GeRe2O6 (P42/mnm) | r²SCAN | largest atomic moment: 0.81 μB | magnetisation: 0.00 T | lead of parallel spins over the best other order: -165 meV per magnetic atom
Fe$_3$Ni (P4/mmm, #123), (211) slab | r²SCAN | work function: 4.33 eV
BaCu (P63/mmc), (0001) surface | r2SCAN+rVV10 | surface energy: 0.32 J/m²
LiGaNbN$_3$ (P2$_1$, #4) | r²SCAN | bulk modulus: 115 GPa